Simulation summary

* amorphous phosphosilicate with a 1:8 phosphorus-to-silicon atom ratio (represented by Si$_{32}$P$_4$O$_{74}$), reaction P-O + HF → P-F + H-O of one molecule with one P-O bond, at one 1.59 Å bond picked for a low product, with the attacked P bonded to 4 O, and the leaving O to 2 P at an angle of 132° to the bond: r2SCAN on r2SCAN+rVV10 geometries (remark: barely checked against measurements; the glass is a bond-switching model; other bonds change too; probably about 0.2 eV too low, to judge by coupled cluster on molecules; the highest of 2 saddles; the H passes by way of another atom; a higher saddle may lie on the way) energy of the transition state with respect to the separated reactants (free molecule and glass) 1.01 eV, activation energy relative to the molecule's lowest-energy state next to the bond 1.61 eV
* amorphous Si3N4 with 4.3 NH2 and 4.3 NH per nm², reaction N-H* + Hf(OiPr)4 → N-Hf(OiPr)3* + iPrOH (Hf(OiPr)4 = tetraisopropoxohafnium) at a full inhibitor layer of acetic acid (bound by AcOH + NH2* → C2H3O2* + NH3; 4.3 per nm²), 1.16 nm² cell: rev-vdW-DF2//r2SCAN+rVV10 (remark: not checked against measurements; its edge-sharing tetrahedra may be unusually reactive; one patch of a glass that a learned potential made; the slab has a lower form) transition-state energy relative to the separated reactants 0.88 eV, shift of the transition-state energy by the inhibitor, inhibited less uninhibited surface, each at its best site 1.76 eV, ΔE$_{rxn}$ (separated reactants → adsorbed products) 0.54 eV, energy of the separated products relative to the separated reactants 0.43 eV
* amorphous SiO$_2$ with 4.1×10¹⁴ OH/cm², reaction O-H* + HfCl4 → O-HfCl3* + HCl at a full inhibitor layer of trimethoxy(propyl)silane (bound by Si(nPr)(OMe)3 + H* → SiC5H13O2* + CH4O; 2.8 per nm²), less one molecule per cell,, 1.45 nm² cell: HSE06-D3(BJ)//r2SCAN+rVV10 (remark: not checked against measurements; an unconfirmed saddle; one patch of a glass that a learned potential made; the slab has a lower form) transition-state energy relative to the separated reactants -0.92 eV, barrier height measured from the adsorbed state 0.43 eV, shift of the transition-state energy by the inhibitor, inhibited less uninhibited surface, each at its best site -0.19 eV
* clean Cu(111), reaction HfCp(NMe2)3 → C11H22HfN3* + H* (by C-H scission; HfCp(NMe2)3 = (cyclopentadienyl)tris(dimethylamido)hafnium) at a full inhibitor layer of iodoethane (bound by EtI → C2H5* + I*; 2.7 per nm²), 1.48 nm² cell: r2SCAN+rVV10 (remark: not checked against measurements; an unconfirmed saddle; the inhibitors move aside, over an unknown barrier) transition-state energy relative to the separated reactants 0.06 eV, barrier height measured from the adsorbed state 0.88 eV, shift of the transition-state energy by the inhibitor, inhibited less uninhibited surface, each at its best site 0.71 eV
* clean Ru(0001), reaction [C5H9O2]* + Ru(EtCp)2 → EtCp* + [C5H9O2]Ru(EtCp)* (Ru(EtCp)2 = bis(ethylcyclopentadienyl)ruthenium) at a full inhibitor layer of pivalic acid (bound by tBuCOOH → C5H9O2* + ½ H2; 3.8 per nm²), 1.57 nm² cell: r2SCAN+rVV10 (remark: not checked against measurements; from a constrained structure, not a true saddle) transition-state energy relative to the separated reactants 4.59 eV, barrier height measured from the adsorbed state 5.26 eV
* clean W(110), reaction Mo(NtBu)2(NMe2)2 → Mo(NtBu)2(NMe2)* + NMe2* (Mo(NtBu)2(NMe2)2 = bis(tert-butylimido)bis(dimethylamido)molybdenum) at a full inhibitor layer of aniline (bound by aniline → C6H6N* + ½ H2; 2.0 per nm²), less one molecule per cell,, 1.48 nm² cell: rev-vdW-DF2//r2SCAN+rVV10 (remark: not checked against measurements) transition-state energy relative to the separated reactants -1.61 eV, barrier height measured from the adsorbed state 0.44 eV, shift of the transition-state energy by the inhibitor, inhibited less uninhibited surface, each at its best site 3.14 eV, ΔE$_{rxn}$ (separated reactants → adsorbed products) -2.67 eV
* bare TiN(100) slab, reaction [CH3O]* + Ru(PhEt)(Et-chd) → [CH3O]Ru(PhEt)* + Et-chd (Ru(PhEt)(Et-chd) = (1-ethyl-1,4-cyclohexadiene)(ethylbenzene)ruthenium) at a full inhibitor layer of trimethoxy(propyl)silane (bound by Si(nPr)(OMe)3 → SiC5H13O2* + CH3O*; 1.7 per nm²), 1.78 nm² cell: rev-vdW-DF2//r2SCAN+rVV10 (remark: not checked against measurements; a spectator ligand has slipped on or left its metal; from a constrained structure, not a true saddle) transition-state energy relative to the separated reactants 1.97 eV
* a-SiCN:H (39 at.% H, Si$_{36}$N$_{22}$C$_{28}$H$_{54}$), reaction Si-C + CH3OH → Si-OCH3 + H-C of one molecule with one Si-C bond, at one 1.9 Å bond picked as typical, with the attacked Si bonded to 1 N and 3 C, and the leaving C to 1 H and 3 Si at angles of 104°, 110° and 121° to the bond: PBE0-D3(BJ) on r2SCAN+rVV10 geometries (remark: barely checked against measurements; the glass is a bond-switching model; probably about 0.2 eV too low, to judge by coupled cluster on molecules) energy of the transition state with respect to the separated reactants (free molecule and glass) 2.70 eV, activation energy relative to the molecule's lowest-energy state next to the bond 3.23 eV